Computed values

HSE06 on r²SCAN+rVV10 geometries run on cation-codoped polar orthorhombic Hf₀.₅Zr₀.₅O₂ containing Al (6.25% of cation sites) and Ta (6.25% of cation sites), epitaxially strained to the (001) plane of the polar phase at 0% biaxial strain, in its own lowest-energy orientation, single Hf₁₄Zr₁₄Al₂Ta₂O₆₄ SQS (remark: not checked against measurements) finished: energy relative to the polar orthorhombic Pca2_1 film = 0.0 meV per formula unit